First-principles data

| crystal | space group | system | functional | remark | calculated band gap E_g [eV] | lab value |
|---|---|---|---|---|---|---|
| NiS2 | #186 | under uniaxial strain of -1.2% in the [11-20] direction | HISS | - | 0.00 | unstrained NiS2 (vaesite, Pa-3): band gap 0.3 eV (300 K, approximate value) |
| KNaLiAg3P2 | #160 | - | HSE06 | - | 1.06 | - |
| Ti2TaCu6 | #191 | under 4.5 GPa | PBEsol | - | 0.00 | - |
| Pb2HfSnO6 | P4/mmm | - | LDA | - | 2.31 | - |
| TeSeO4 | #5 | - | r²SCAN+D3(BJ) | - | 2.35 | - |
| C6H5I2N | #19 | biaxially strained by +1% in the (010) plane | HSEsol+SOC | - | 3.72 | - |
| B-Ta2O5 | - | biaxially strained by +2% in the (100) plane | GW (G0W0@HSE06) | - | 5.07 | unstrained Ta2O5 (phase not stated): band gap 4.0 eV (approximate) |
| Hf2Ta3Sb4 | Cm | - | PBEsol | - | 0.00 | - |
| AgCu5 | #164 | - | WC | - | 0.00 | - |
| GeF4 | C2/c | +1% biaxial strain in the (010) plane | DD-r²SCANH | - | 13.17 | - |
| WAs2 | C2/m | +2.4% biaxial strain in the (100) plane | HSE06 | - | 0.00 | - |
| ZrTi3O8 | #6 | under uniaxial strain of -2.4% in the [010] direction | HSE06 | - | 4.27 | - |
| PbZrN2 | #166 | - | GW (G0W0@HSE06) | - | 0.43 | - |
| NiPdIn2 | #25 | biaxially strained by -1% in the (001) plane | HSE06 | - | 0.00 | - |
| Cd2PbSe2Te | P3m1 | - | LDA | - | 0.59 | - |
| RuO4 | #15 | biaxially strained by -2% in the (100) plane | GW (G0W0@r²SCAN) | - | 4.69 | - |
| CIF3 | #36 | biaxially strained by -0.75% in the (010) plane | rev-vdW-DF2 | - | 3.05 | - |
| C8H10 | #61 | - | HSE06+D3 | - | 6.99 | - |
| Cu4PbSiS4Se2 | #8 | - | HISS | doubtful | 0.28 | - |
| NbRu3 | I4/mmm | -2.4% uniaxial strain along [001] | PBEsol | - | 0.00 | unstrained NbRu3 (phase not stated): band gap 0 eV (a metal, no gap) |
| stannite Cu2CdSiTe4 | I-42m | -4.5% biaxial strain in the (100) plane | TPSS | - | 0.42 | - |
| La4Bi3Te | #65 | - | MS-PBEl | - | 0.00 | - |
| Ag5FCl4 | #139 | constrained to the Ag5FBr4 lattice | PBEsol | - | 0.29 | - |
| Zr2VCo2Cu | #12 | - | HSE06 | - | 0.00 | - |
| Pd2CuPb | Pmmn | - | LDA | - | 0.00 | - |
| ZrSc2Pt3Zn3 | #38 | - | HSE06 | - | 0.00 | - |
| WMn2AlB4 | #47 | constrained to the CrMn2AlB4 lattice | r2SCAN | - | 0.00 | - |
| C3Si | #51 | (001) plane strained biaxially by +4.5%, remaining dimensions unchanged | r2SCAN | - | 1.04 | - |
| Cd4S3Se | #6 | +3% shear deformation between [100] and [001] | Hartree-Fock | - | 8.09 | - |
| Sn3S3Se2Te | #156 | - | M06-SX | - | 0.00 | - |
| Al7P4As3 | #160 | - | evGW0@PBEsol | - | 1.87 | - |
| Cu6Ge | R-3m | at 6 GPa | PBEsol | - | 0.00 | - |